{"compound": "Mg2PN3", "space_group": "Cmc21", "system": "+1.5% uniaxial strain along [001]", "method": "PBEsol", "median energy of the optical transitions [eV]": 8.726, "energy relative to the unstrained cell [meV/atom]": 1.007, "uniaxial stress, positive in tension [GPa]": 2.156}
{"compound": "SnGa2MgN4", "space_group": "No. 38", "method": "r²SCAN", "median energy of the optical transitions [eV]": 6.693, "energy relative to the I-42m order [meV/atom]": 63.45}
{"compound": "Na2CdBr4", "space_group": "Cmmm", "system": "-2.25% uniaxial strain along [001], other dimensions held", "method": "rSCAN", "median energy of the optical transitions [eV]": 8.838, "energy relative to the unstrained cell [meV/atom]": 2.582, "uniaxial stress, positive in tension [GPa]": -1.115}
{"compound": "Sr4GeSeCl2", "space_group": "No. 10", "method": "r²SCAN", "median energy of the optical transitions [eV]": 2.761}
{"compound": "TiBa2GeO6", "space_group": "No. 123", "system": "on the lattice of Ba2ZrGeO6", "method": "PBEsol", "median energy of the optical transitions [eV]": 6.454}
{"compound": "SrBi2TiO6", "space_group": "R3", "method": "HSE06", "remark": "doubtful: the result may have an error that comes from the set-up or the analysis", "median energy of the optical transitions [eV]": 7.093}
{"compound": "Sn4TiS4Se6", "space_group": "No. 156", "method": "rev-vdW-DF2", "median energy of the optical transitions [eV]": 3.126, "hole mass (harmonic mean over directions) [m_e]": 0.703}
{"compound": "HfSi3C4", "space_group": "No. 38", "system": "Pm order", "method": "PBEsol", "median energy of the optical transitions [eV]": 5.207, "energy relative to the Amm2 order [meV/atom]": 0.002}
{"compound": "VAlO4", "space_group": "No. 141", "system": "on the lattice of ScVO4", "method": "PBEsol", "median energy of the optical transitions [eV]": 5.521}
{"compound": "BiBa5PO2", "space_group": "No. 8", "method": "r²SCAN", "median energy of the optical transitions [eV]": 3.515}
{"compound": "CO2", "space_group": "P42/mnm", "system": "at 2 GPa", "method": "MVS", "median energy of the optical transitions [eV]": 10.55}
{"compound": "CaSiN2", "space_group": "No. 129", "method": "MGGAC", "median energy of the optical transitions [eV]": 9.119}